We ran rev-vdW-DF2 on H* on Mo(110) with 1.7 pre-adsorbed C6H6* per nm² (1.75 nm² surface supercell) and found that its net atoms-in-molecules (AIM) charge of the adsorbate is -0.47 e, its ΔWF on adsorption is 0.04 eV and its ω_max of the adsorbate (harmonic) is 1148 cm⁻¹.
We ran r2SCAN+rVV10 on pyridine adsorbed on α-cristobalite SiO2(101) with 4.9 single silanols per nm² (molecular adsorbate, areal density 0.61 nm⁻²) and found that its net QTAIM charge of the adsorbate is 0.09 e and its adsorption-induced vacuum level shift is -0.40 eV.
When a COOH surface species on ScSi(010) with Sc and Si in the topmost layer (axis lengths c < a < b) is calculated with rev-vdW-DF2 (remark: the program warned about an electronic state), the net atoms-in-molecules (AIM) charge of the adsorbate is -0.79 e, the work function shift on adsorption at 1 adsorbate per 1.16 nm² is 0.15 eV and the ω_max of the adsorbate (harmonic) is 3395 cm⁻¹.
We ran rev-vdW-DF2 on SiHN(CH3)2 on the Si-terminated (021) facet of TiSi2 in the C49 structure (axis convention a < c < b) and found that its net atoms-in-molecules (AIM) charge of the adsorbate is -0.36 e, its work function shift on adsorption at 1 adsorbate per 1.36 nm² is -0.75 eV and its ω_max of the adsorbate (harmonic) is 3017 cm⁻¹.
We ran r2SCAN+rVV10 on Zr(NEtMe)4 adsorbed on bare Si(100), with buckled dimers (p(2×2)) (molecular adsorbate, areal density 0.42 nm⁻²) (remark: partly dissociated, with a bond stretched by over 18%) and found that its net QTAIM charge of the adsorbate is -0.27 e and its adsorption-induced vacuum level shift is -1.03 eV.
When SiClCH3 surface species on a NiSi2(111) slab with silicon termination is calculated with rev-vdW-DF2, the net atoms-in-molecules (AIM) charge of the adsorbate is 0.05 e, the work function shift on adsorption at 1 adsorbate per 1.15 nm² is 0.00 eV and the ω_max of the adsorbate (harmonic) is 3036 cm⁻¹.
We ran r2SCAN+rVV10 on Mo(CO)6 adsorbed on fluorinated monoclinic ZrO2(-111), with 18.0 F per nm² (coverage 0.75 per nm², intact) (remark: the surface is metastable, as it has a lower form; a bond of the surface opens) and found that its net QTAIM charge of the adsorbate is 0.05 e and its adsorption-induced vacuum level shift is -0.49 eV.
When CH2CHCCH2 on the (10-15) surface of ruthenium is calculated with rev-vdW-DF2, the net atoms-in-molecules (AIM) charge of the adsorbate is -0.66 e, the work function shift on adsorption at 1 adsorbate per 1.35 nm² is -0.39 eV and the ω_max of the adsorbate (harmonic) is 2995 cm⁻¹.
We ran rev-vdW-DF2 on SiBr2N(CH3)2 on Si-terminated h-MoSi2(10-11) and found that its net atoms-in-molecules (AIM) charge of the adsorbate is -0.50 e, its work function shift on adsorption at 1 adsorbate per 1.07 nm² is -0.38 eV and its ω_max of the adsorbate (harmonic) is 3051 cm⁻¹.
When AlMe2(OiPr) adsorbed on hydroxylated α-Al2O3(0001), with 15.3 bridging OH per nm² (molecular adsorbate, areal density 0.73 nm⁻²) is calculated with r2SCAN+rVV10, the net QTAIM charge of the adsorbate is 0.07 e and the adsorption-induced vacuum level shift is 0.72 eV.
We ran r2SCAN+rVV10 on NEt3 adsorbed on bare Cu(111) (coverage 1.14 per nm², intact) and found that its net QTAIM charge of the adsorbate is 0.11 e and its adsorbate-induced work-function shift, Δφ is -1.09 eV.
We ran rev-vdW-DF2 on AlH(CH3)2Cl adsorbed on Al/Ni-terminated NiAl(110) (remark: some starts fell apart, so it may be short-lived) and found that its net atoms-in-molecules (AIM) charge of the adsorbate is -0.84 e, its work function shift on adsorption at 1 adsorbate per 0.94 nm² is 0.07 eV and its ω_max of the adsorbate (harmonic) is 3007 cm⁻¹.
When BHN(C(CH3)(NCH(CH3)2))(CH(CH3)2)(ads) on Co(0001) is calculated with rev-vdW-DF2, the net atoms-in-molecules (AIM) charge of the adsorbate is -0.18 e, the work function shift on adsorption at 1 adsorbate per 1.33 nm² is -1.51 eV and the ω_max of the adsorbate (harmonic) is 3145 cm⁻¹.
We ran rev-vdW-DF2 on Mo((CH3)3CN)(NH3) adsorbed on Mo/N-terminated β-Mo2N(001) and found that its net atoms-in-molecules (AIM) charge of the adsorbate is -0.19 e, its work function shift on adsorption at 1 adsorbate per 1.08 nm² is -1.19 eV and its ω_max of the adsorbate (harmonic) is 3425 cm⁻¹.
We ran rev-vdW-DF2 on ScBr adsorbed on Al/Sc-terminated Al3Sc(111) and found that its net atoms-in-molecules (AIM) charge of the adsorbate is 0.47 e, its work function shift on adsorption at 1 adsorbate per 1.16 nm² is -0.40 eV and its ω_max of the adsorbate (harmonic) is 252 cm⁻¹.
When SiH3/β-Si3N4(0001) with 6.0 NH2 and 6.0 NH per nm² (molecular adsorbate, areal density 0.67 nm⁻²) is calculated with r2SCAN+rVV10, the net QTAIM charge of the adsorbate is -0.02 e, the adsorption-induced vacuum level shift is 0.22 eV and the unsigned net spin moment of the adsorbate by Hirshfeld population analysis is 0.93 Bohr magnetons.